First-principles data

Formula & Space group & Case & Theory & Result & measured \\
\hline
Ba$_3$O$_9$Sc$_4$(01-12) slab & R-3, no. 148 & - & DFT (r2SCAN) & surface energy 0.93 J/m2 & - \\
2H-WTe2 & P63/mmc & - & hybrid DFT (HSE06) & calculated least direct gap 1.47 eV; density 8.93 g/cm³ & WTe2 (orthorhombic, Pmn21): density 9.43 g/cm³ (298 K) \\
GaMnN$_2$ & Pna2$_1$, no. 33 & double counting: fixed, bands: r2scan, kelvin: 600 & r2SCAN+DMFT at 600 K with a fixed double counting & resistivity's change with a tenth of the assumed scattering rate 3 %; paramagnet's power factor at 600 K by DMFT 0.1 μW/(cm K²); paramagnet's electronic thermal conductivity at 600 K by DMFT 3.5 W/(m K) & - \\
lithium chloride & P6$_3$mc, no. 186 & - & DFT (r2SCAN) & largest coupling of a longitudinal thickness vibration 8.2 %; largest longitudinal piezoelectric strain coefficient 18.3 pC/N; largest longitudinal piezoelectric stress coefficient 0.38 C/m²; largest transverse coefficient e31,f of a clamped film 0.36 C/m²; largest longitudinal piezoelectric voltage coefficient 355.2 mV m/N; largest harvesting figure e31,f²/ε 2.9 GPa & - \\
AsCsK & R-3m, no. 166 & - & DFT (r2SCAN) & magnetic moment 0.00 μB/atom & - \\
TiSnF6 & R-3 & - & DD-r2SCANH with spin-orbit coupling & calculated band gap 5.35 eV & - \\
Ru$_4$ScZr$_3$ & Im-3m, no. 229 & spin-orbit: if heavy & DFT (r2SCAN) & resistivity at 300 K of a square wire 8 nm wide in r2SCAN, with any correction for spin-orbit coupling 23.3 μΩ cm & - \\
Bi$_2$KO$_6$Rb & P4/mmm, no. 123 & - & G0W0@r2SCAN & narrowing of the bands at the Fermi level by G0W0 from r2SCAN -2 %; occupied bandwidth by G0W0 from r2SCAN 12.65 eV; quasiparticle weight Z at the Fermi level by G0W0 from r2SCAN 0.52 & - \\
CaN$_2$O$_2$Zr$_2$ & Pnma, no. 62 & - & hybrid DFT (HSE06) & calculated band gap 3.78 eV & - \\
AsBaCa$_2$Cd$_5$MgP$_5$ & Cm, no. 8 & - & r2SCAN, averaged at 300 K, over all directions & mean hole mass 0.49 mₑ & - \\
Ni2F5 & C2/c & - & r2SCAN+U & calculated band gap 0.47 eV & - \\
titanium nitride fluoride & P4/nmm, no. 129 & - & r2SCAN+rVV10 & magnetic moment 0.00 μB/atom & - \\
titanium pyrophosphate & Pa-3, no. 205 & - & DFT (r2SCAN) & calculated band gap 3.29 eV & - \\
O$_4$ThTi & I4$_1$/a, no. 88 & - & r2SCAN, of the electrons alone, at long wavelengths & birefringence 0.075; refractive index 2.190 & - \\
Na$_4$NiO$_6$Ru & C2, no. 5 & - & r2SCAN+U & shear modulus 62 GPa; Young's modulus 153 GPa & - \\
BO$_3$W & P6$_3$22, no. 182 & - & r2SCAN+U & largest atomic moment 1.58 μB; magnetisation 0.00 T; lead of parallel spins over the best other order -5 meV per magnetic atom & - \\